Simulation summary

Task: estimate the vdW-DF-C09 result for the (010) face of PtNi2Cu3 (space group Cm, No. 8) (film thickness 5.2 Å).
Answer: density of states within about 0.2 eV of the Fermi level 1.159 states/eV per atom, spin polarisation near the Fermi level -58.52 % and largest spin moment on one atom 0.617 μB

Task: estimate the HSE06 result for Yb2GdIn3 (space group P-3m1, No. 164) (remark: doubtful: it includes the strain energy of another functional's geometry).
Answer: energy of mixing from YbIn and GdIn in the Pm-3m structure 0.006 meV/atom

Q: What does LAK give for a 2D slab of PbO (space group Pnma, No. 62) (number of layers: 4)?
A: The mean electron mass is 0.29 electron masses.

Task: estimate the HSE06 result for a silicon-on-indium substitution (Si_In) (site 1 of 7) in In7N3P3As (space group Cm, No. 8) (7.14% Si substitution).
Answer: density of states within about 0.4 eV of the Fermi level 0.098 states/eV per atom

Q: What does r2SCAN give for Sr2MnFeO6 (space group P4/mmm, No. 123)?
A: The density of states within about 0.4 eV of the Fermi level is 0.119 states/eV per atom and the largest spin moment on one atom is 3.264 μB.

Task: estimate the HSE06 result for the (010) face of Pd4Ag (space group Immm, No. 71) (film thickness 7.8 Å).
Answer: calculated band gap 0.00 eV

Task: estimate the r²SCAN+D3(BJ)-ATM+SOC result for a phosphorus-on-tellurium substitution (P_Te) in Cd2HgSeTe2 (space group C2, No. 5) (1/8 substitution) (remark: doubtful: it includes the strain energy of another functional's geometry).
Answer: substitution energy 1.33 eV

Q: What does PBEsol give for the (110) face of Mg2PtSn (space group P4/mmm, No. 123) (film thickness 6.6 Å)?
A: The work function is 4.11 eV.

Q: What does SOGGA give for Nb10LiGa7 (space group Cm, No. 8) (near pair)?
A: The density of states within about 0.4 eV of the Fermi level is 0.548 states/eV per atom.

Task: estimate the RS-DDH result for Mg2GaAl2InO8 (space group Cm).
Answer: calculated band gap 5.29 eV

Q: What does PBEsol give for an antimony-on-lead substitution (Sb_Pb) in Na2Pb2S3 (space group P-1, No. 2) (1/10 substitution)?
A: The substitution energy is 1.18 eV.

Task: estimate the WC result for a sheet of SnGe5S4Se8.
Answer: ionization potential 5.70 eV

Q: What does vdW-DF give for CsRbCa2H6 (space group Fm-3m, No. 225)?
A: The volume is 19.9 Å³ per atom.

Q: What does PBEsol give for a niobium-on-hafnium substitution (Nb_Hf) in Hf2TiCN2 (space group P-3m1, No. 164) (1/8 substitution)?
A: The density of states within about 0.4 eV of the Fermi level is 0.339 states/eV per atom.

Q: What does HSE06 give for a neutral native palladium interstitial (Pd_i) in La2Pd6Sn (space group P-3, No. 147) (27-atom supercell, referenced to the pure elements) (remark: doubtful: it includes the strain energy of another functional's geometry)?
A: The defect formation energy is 0.62 eV.

Q: What does r²SCAN+SOC give for the (100) face of Pt2GeSn (space group Pmmn, No. 59) (film thickness 6.0 Å) (remark: doubtful: it includes the strain energy of another functional's geometry)?
A: The surface energy is 1.11 J/m².

Task: estimate the WC result for the (0001) surface of Co3Al4 (space group R-3m) (19.2 Å film).
Answer: work function 4.51 eV

Task: estimate the MACE-MPA-0 (machine-learned potential) result for WNi3 (space group P63/mmc, No. 194).
Answer: volume 11.9 Å³ per atom

Task: estimate the PBEsol result for TiRu2Al (space group P4/mmm).
Answer: density of states within about 0.4 eV of the Fermi level 0.623 states/eV per atom

Q: What does r2SCAN give for a zinc-on-gallium substitution (Zn_Ga) in Mg5GaSn (space group P4/mmm, No. 123) (1/8 substitution)?
A: The lattice constant a is 4.643 Å, the lattice constant c is 7.143 Å, the mean distance from the doped site to its 8 nearest neighbours is 2.739 Å and the change in volume per atom is -0.153 %.

Q: What does r2SCAN give for the (001) surface of LaRuSn (space group C2/m) (9.9 Å film)?
A: The density of states within about 0.2 eV of the Fermi level is 0.369 states/eV per atom.

Q: What does HSE06 give for an iodine-on-tellurium substitution (I_Te) in Ba2AuTe2F2 (space group P-4m2, No. 115) (1/8 substitution)?
A: The density of states within about 0.4 eV of the Fermi level is 0.315 states/eV per atom.

Q: What does r2SCAN give for the (10-10) surface of Hf6ZnSn2 (space group P-62m) (6.6 Å film)?
A: The work function is 3.98 eV.

Task: estimate the r²SCAN+SOC result for a neutral native copper interstitial (Cu_i) in Ag3Cu (space group P4/nmm, No. 129) (32-atom cell, Cu-rich growth conditions) (remark: doubtful: it includes the strain energy of another functional's geometry).
Answer: defect formation energy 2.29 eV